Simulation summary

Mo3RuN4 (P-6m2), Mn dopant on a Mo site (site 4 of 4), 16.7% Mn | LDA | mean density of states in a window of roughly ±0.4 eV centred on E_F: 0.601 states/eV per atom | spin polarization near the Fermi level: 9.58 % | net spin magnetisation per cell: 2.084 Bohr magnetons | largest local magnetic moment (spin contribution): 1.995 Bohr magnetons
Ti10VSb5 (C2), neutral Sb vacancy (next to 10 Ti), 32-atom cell, from the pure elements | r2SCAN | ΔE_f: 4.0 eV
K2PbMoWO8 (R3m) | GAM | directional harmonic mean hole mass ⟨1/m_h*⟩⁻¹: 1.302 m0 | K2PbMo2O8–K2PbW2O8 mixing energy (R-3m endmembers as reference): 0.084 meV atom⁻¹
stannite Cu2CdSnSe4 (I-42m), Rh dopant on a Sn site, 1 in 4 | LDA (remark: doubtful: it includes the strain energy of another functional's geometry) | substitution energy E_sub: 1.4 eV
NaTaOCl4 (C2/m), sheet, 1 layer | optB88-vdW | ionisation energy: 7.8 eV
Zn2SnSe4 (I-4), In dopant on a Sn site, 1 in 5 | r²SCAN+rVV10 | substitution energy E_sub: 0.3 eV
SrAg2Al5 (Immm), Li dopant on an Ag site, 1 in 8 | HSE06 | mean density of states in a window of roughly ±0.4 eV centred on E_F: 0.254 states/eV per atom
Mg3Al2SiO8 (Cm) | PBEsol | formation enthalpy: -2.8 eV/atom
Ti3Ga2N (P4132), S dopant on a N site, 1 in 4 | r2SCAN | lattice parameter along the a axis: 6.939 Å | doped-site bond distance d_avg, averaged over the 6 nearest neighbours: 2.334 Å | relative variation of the volume per atom: 4.662 %
BiNiF6 (R-3), Mn substituting for Ni, 1 in 4 | HSE06 | mean density of states in a window of roughly ±0.4 eV centred on E_F: 0.085 states/eV per atom | spin polarization near the Fermi level: 89.12 % | largest local magnetic moment (spin contribution): 2.679 Bohr magnetons
MnFeAs(10-10) surface (P-62m), 21.4 Å film | HSE06 | electron work function: 4.3 eV
CaCuAl (P31m), Zn substituting for Al, 1 in 9 | PBEsol | mean density of states in a window of roughly ±0.4 eV centred on E_F: 0.551 states/eV per atom
Ca2MnPt4Ga3 (P-4m2), neutral interstitial N atom, 30-atom cell | r2SCAN | mean density of states in a window of roughly ±0.4 eV centred on E_F: 0.376 states/eV per atom | spin polarization near the Fermi level: 2.79 % | net spin magnetisation per cell: 12.42 Bohr magnetons
Rb2CdF4(001) surface (I4/mmm), 20.7 Å film | r2SCAN | calculated bandgap: 4.7 eV
Sc2Ir3Rh3B4 (P2/m), Pt dopant on a Rh site (site 1 of 3), 1 in 6 | PBEsol | substitution energy E_sub: 0.1 eV
Sr2Pt3Sn (R-3m), neutral Pt interstitial, 24-atom cell, from the pure elements | MS0 (remark: doubtful: it includes the strain energy of another functional's geometry) | ΔE_f: 3.3 eV